Simulation summary

When La3SbAs2 (space group Immm) is calculated with DFT-HSE06, the formation enthalpy is -1.70 eV atom⁻¹.
We ran DFT-HSE06 on Mg2HgZnTe3Se (space group Pm) and found that its computed electronic band gap is 1.64 eV.